## Hg2CdMgTe4(11-20) (space group R3m), film 9.2 angstroms in thickness
r²SCAN+SOC results
remark: doubtful: it includes the strain energy of another functional's geometry
surface formation energy: 0.23 J m-2

## Ti2Si5C7 (space group R3m)
hybrid DFT (HSE06) results
calculated largest spacing between adjacent energy levels near the Fermi level: 1.737 eV
calculated highest occupied to lowest unoccupied eigenvalue gap: 1.737 eV

## Pb3SeTe2 (space group P4/nmm), (110) surface, 9.6 Å film
hybrid DFT (HSE06) results
calculated electronic band gap: 1.14 eV

## Al3InP3As (space group P1), Ga incorporated on the Al sublattice (GaAl) (site 2 of 3), 1 in every 12 substituted
DFT (r2SCAN) results
ΔE_sub: 0.43 eV

## WTi7C6N2 (space group Pm), Pb incorporated on the Ti sublattice (PbTi) (site 1 of 7), 1 in every 14 substituted
DFT (r2SCAN) results
average DOS within approximately ±0.4 eV of the Fermi level: 0.297 states/eV per atom

## Fe2Pt3Ni3 (space group Pmmm), neutral Ni-on-Fe antisite, 32-atom cell
DFT-PBEsol results
average DOS within approximately ±0.4 eV of the Fermi level: 1.012 states/eV per atom
spin polarisation of the electronic states near the Fermi level: -40.93 %
M_tot per cell: 34.49 μB
maximum local spin moment: 3.096 μB

## Sn3Se2S4 (space group P-1), sheet, 2 layers
DFT (LDA) results
remark: doubtful
directionally averaged hole effective mass (harmonic mean): 0.457 mₑ

## Ni3Sr2 (space group P-3m1)
DFT (r2SCAN) results
volume: 25.0 Å3/atom

## RbCl2(100) (space group I4/mmm), film 11.2 angstroms in thickness
DFT (r2SCAN) results
EA: 3.96 eV

## Mo2Nb3HfN6 (space group P3m1)
hybrid DFT (HSE06) results
average DOS within approximately ±0.4 eV of the Fermi level: 0.314 states/eV per atom

## ZrS2 (zirconium disulfide) (space group P21/m), (100) face, film 4.8 angstroms in thickness
hybrid DFT (HSE06) results
calculated smallest direct gap: 1.853 eV

## AuCs2H5 (space group I4mm), Ba incorporated on the Cs sublattice (BaCs), 1 in every 8 substituted
hybrid DFT (HSE06) results
remark: doubtful: a missing or small moment may come from starting with too little spin, or none
M_tot per cell: 0.000 μB
maximum local spin moment: 0.000 μB

## HfSeTe (space group P21/m)
r²SCAN+D3(BJ) results
remark: doubtful: the gap is so narrow that the bands may be crossed or inverted
calculated electronic band gap: 0.06 eV

## scrutinyite-type tin dioxide(110), film 3.7 angstroms in thickness
hybrid DFT (HSE06) results
average nearest-neighbour interatomic distance: 1.956 Å
extent of the slab's atomic coordinates along the surface normal: 2.783 Å
separation of the closest pair of atoms: 1.952 Å

## MoSi2-type AlCr2, Lu incorporated on the Cr sublattice (LuCr), 1 in every 18 substituted
DFT-PBEsol results
ΔE_sub: 2.53 eV

## Ag2Au6Mn (space group C2/m)
hybrid DFT (HSE06) results
magnetic moment per atom: 0.52 μB per atom